DFT results

| Formula | Symmetry | Theory | Result |
|---|---|---|---|
| Na3Y3Se2S4 | P-1 | r2SCAN | mean Se–neighbor distance (6 nearest neighbors) 2.908 Å |
| Pb6Se2STe3 | Cm | r2SCAN | mean Se–neighbor distance (6 nearest neighbors) 3.117 Å; mean S–neighbor distance (6 nearest neighbors) 3.034 Å |
| Li2Sb2Se3S | P1 | PBEsol | mean Se–neighbor distance (6 nearest neighbors) 2.813 Å |
| Cd3S2Se | C2/m | r2SCAN | mean Se–neighbor distance (6 nearest neighbors) 2.815 Å |